Calculated properties

r²SCAN predicts that CoVTe2 (No. 164) has a magnetization M of 1.01 μB/atom. r²SCAN gives a He_i center in Sr3Pd4H12 (No. 229) a single-atom helium binding energy in the host of -0.17 eV, a relaxation volume Ω_rel of an interstitial helium atom of 1.2 Å3 and a net spin moment change of the simulation cell after inserting one helium atom of 0.00 Bohr magnetons.